When an In atom (bonded to 6 O at 2.09 to 2.35 Å) in amorphous InGaZnO_x (In/Ga/Zn molar ratio 2/1/3) (defect-free, melt-quenched sample 7) is calculated with LAK on r²SCAN geometries (remark: such values missed their lab check, which had only other elements; a learned potential made the glass), the C_Q (e²qQ/h) of ¹¹⁵In is 168 MHz.
When a pair made of a carbon-for-sulfur substitution and a chlorine-for-sulfur substitution in 2H-MoS2 in #194 (2H polytype, at the measured lattice, charge +1, atom: Cl with 3 Mo at 2.52 Å, 1 C at 2.72 Å and 6 S at 3.20 to 3.21 Å, part of the defect) is calculated with r2SCAN, the ground-state Bader charge of Cl is -0.48 e.
We ran RPBE//rev-vdW-DF2 on the reaction Hf(N(CH3)2)4(NH2)* + H* → Hf(N(CH3)2)3(NH2)* + HN(CH3)2* on Hf/N-terminated HfN(100) (remark: a much lower path may exist) and found that its activation energy relative to the separately adsorbed reactants is 1.99 eV.
When a nitrogen interstitial in ordered AlSb0.125As0.875 in #216 (ordered alloy) is calculated with HSE06 (remark: a lower state may be missing; this method missed its lab check on levels), the 300 K emission peak width (FWHM) for capture of a VBM hole by the -1 charge state is 0.38 eV.
We ran harmonic transition-state theory on RPBE//rev-vdW-DF2 on the reaction SiFI3* → SiI3* + F* on Si-terminated ZrSi2(021) (axes c < a < b) (remark: the path may rise further; only an estimate, as no saddle converged; further bonds break past the saddle) and found that its log10 of the reverse rate constant in s⁻¹ at 300 °C, per site at unit coverages is 6.7 and its log10 of the fraction of gas-phase collisions with the surface that lead to reaction at 300 °C is -7.5.
We ran r²SCAN+rVV10 on the band of the C-C stretch of CH3 bonded to C (mixed with the rock of CH3 bonded to C; one mode per cell) at the reacting site after the step Ge-H* + Hf(NEtMe)4 → Ge-NEtMe* + HfH(NEtMe)3 on H-passivated Ge(100)-2×1 surface made up of H–Ge–Ge–H dimers (slab model with a cell area of 1.3 nm²) (remark: not checked against measurements; the product may have lower forms) and found that its IR intensity per cell with the field normal to the surface is 0.2 km/mol.
We ran DD-r²SCAN on a pair made of a hafnium-for-aluminum substitution and a magnesium-for-aluminum substitution in alpha-Al2O3 (ground-state configuration in each charge state) (remark: the supercell may bias an open shell's anisotropy; not checked against measurements) and found that its linear strain dependence of the formation energy under in-plane biaxial tension on (001), defect charge -1, Fermi level pinned at the valence band edge is -635 meV/% and its linear coefficient of E_f(ε) for uniaxial stress in the [100] direction, ε > 0 in tension, charge state -1, εF at the VBM is -224 meV/%.
We ran PBEsol on HSE06 geometries on a pair made of a substitutional selenium impurity and a nickel interstitial in c-Si (charge +1, spin 1/2, about Cs symmetry, nucleus: Ni with 5 Si at 2.31 to 2.41 Å and 1 Se at 2.43 Å, part of the defect, 4.6 Å from the atom with the most spin) (remark: transition-metal guests' couplings missed their lab check; probably depends on the cell's size) and found that its isotropic ⁶¹Ni hyperfine interaction is -151 MHz and its ⁶¹Ni anisotropic hyperfine interaction constant b (A∥ = a + 2b) is 3.22 MHz.
When an extra Zn atom in amorphous HfO2 (Fermi level at mid-gap) is calculated with DD-PBE0 on r²SCAN geometries (remark: not checked against measurements; a learned potential made the glass), the most stable charge state is 2 e.
We ran HISS on an arsenic-for-oxygen substitution in monoclinic ZrO2 (O site with 3 Zr ligands, mean bond length 2.09 Å, net spin moment 1 μB when the charge is +6 and 0 μB when it is +5, metastable geometry at charge +6) (remark: it has rearranged away from the named sites; one charge is never the lowest (negative U); an unsure charge correction; such values missed their lab check) and found that its PL FWHM (0 K, electron capture, initial charge +6) is 0.65 eV.
We ran HSE06 on a carbon interstitial in Al7BN8 in #8 (ordered alloy) (remark: a lower state may be missing; a charge may not be stable; this method missed its lab check on levels) and found that its PL FWHM (300 K, electron capture, initial charge +2) is 0.93 eV.
When an O atom (neighbours Ga at 1.90 Å (which has 4 O), Ga at 1.90 Å (4 O), In at 2.08 Å (6 O); 2.56 Å from the defect) at an O vacancy holding one H (charge -1; as H on metal; the missing O was bonded to 1 In and 2 Ga; nearest metals Ga at 1.8 Å, Ga at 2.0 Å, In at 2.4 Å, Ga at 2.8 Å and In at 3.1 Å) in amorphous In-Ga oxide (In:Ga = 2:1) is calculated with r2SCAN (remark: such values missed their lab check; a learned potential made the glass; it may ionize in a larger cell; metals trap two of the electrons, and in HSE06 such forms are almost never as stable as charge +1), the C_Q(¹⁷O) is 5.06 MHz and the asymmetry parameter η of the electric field gradient tensor is 0.11.